DFT results

crystal & case & functional & remark & result \\
\hline
Pnnm PtO2(010) on Fm-3m CaF2(110) & - & r2SCAN+rVV10 & - & W$_{sep}$ 0.35 J/m^2; minimum distance across the interface d$_{min}$ 2.51 Å; interface dipole Δ 0.16 eV \\
In-for-Si substitution at the rough interface of SiO$_2$ with (001)-oriented Si & 1.69×10¹⁴/cm² & DFT-HSE06 & an idealized interface; this method failed its lab check & segregation energy from bulk Si -0.48 eV \\
trigonal Ge$_2$Sb$_2$Te$_5$(0001) on a hexagonal MoTe$_2$(0001) substrate & - & r2SCAN+rVV10 with HSE06 band edges & - & hole barrier from the film into the substrate 0.64 eV; electron barrier from the substrate into the film -0.24 eV \\
junction between SiGe (Ge content 90.625%) and SiGe (Ge content 50%) on a (001) Si$_{0.5}$Ge$_{0.5}$ substrate & - & HSE06 with spin–orbit coupling & - & electron barrier from the first layer into the second layer -0.216 eV; hole barrier from the first layer into the second layer 0.429 eV; calculated band gap of the first layer 0.756 eV; calculated band gap of the second layer 0.968 eV \\
junction between SiGe (Ge content 62.5%) and SiSn (Sn content 12.5%) on a (001) Si substrate & - & HSE06 with spin–orbit coupling & - & electron barrier from the first layer into the second layer -0.258 eV; hole barrier from the first layer into the second layer 0.165 eV; calculated band gap of the first layer 0.693 eV; calculated band gap of the second layer 0.600 eV \\
L12 HfIr$_3$(111)/hexagonal InGaO$_3$(0001) Schottky contact & - & r2SCAN+rVV10 with HSE06 band edges & this method failed a lab check: a barrier's change between two metals on one substrate & Schottky barrier height for electrons 0.70 eV; Schottky barrier height for holes 2.59 eV \\
cubic Ir(111)/rhombohedral AlF$_3$(0001) & - & r2SCAN+rVV10 & this method failed a lab check: work of separation & W$_{sep}$ 0.70 J/m^2 \\
Os$_3$Sr electrode on amorphous HfSiO$_4$ & - & r2SCAN with HSE06 band edges & a learned potential made the glass; doubtful & Schottky barrier height for holes 5.145 eV \\
trigonal Te(10-10)/pyrochlore La$_2$Zr$_2$O$_7$(110) & - & r2SCAN+rVV10 & - & W$_{sep}$ 0.29 J/m^2; minimum distance across the interface d$_{min}$ 2.82 Å; interface dipole Δ 0.15 eV \\
Al(001) contact on As-terminated GaAs(001) with Ga replaced by Mg at the interface & 1.56×10¹⁴/cm² & DFT-HSE06 & the reference site may not be converged; an idealized interface; the same calculation in r2SCAN failed its lab check on Si and Ge & ΔE$_{seg}$ (GaAs bulk → interface) -0.62 eV \\
P-3m1 Co2AlSi2(01-11) on I41/amd YSi2(001) & - & r2SCAN+rVV10 & - & W$_{sep}$ 2.37 J/m^2; minimum distance across the interface d$_{min}$ 2.18 Å; work function difference (film minus the substrate) 0.07 eV \\
interface between VSi$_2$ and Si(110), with Te segregation & - & DFT-r2SCAN & - & γ$_{int}$ 1.70 J/m^2 \\